SevenNet-0 (machine-learned potential) gives Al5As4Sb [R3m, No. 160] an atomic volume of 24.7 A^3/atom.
PET-MAD-S 1.6 (machine-learned potential) predicts that aluminium orthovanadate (AlVO4) [C2/m, No. 12] has an atomic volume of 10.6 A^3/atom.
r2SCAN predicts that BiLu2O8P [C2, No. 5] has an atomic volume of 11.8 A^3/atom.
LDA gives GeS2Se6Sn3 [P3m1, No. 156] (+0.8% (0001) biaxial strain) an atomic volume of 23.1 A^3/atom.